Bi2 Hf2 Ti1 [Cmc2_1, #36] by r²SCAN → E_form -0.16 eV/atom
I1 Nb1 S1 [F-43m, #216] by r2SCAN+rVV10 → E_form -1.03 eV/atom
Rb2ZnSb2 [C2/m] by r2SCAN+rVV10 → E_form -0.42 eV/atom
Al1 Ga2 Mo12 Si1 [Pmmm, #47] by r²SCAN → E_form -0.24 eV/atom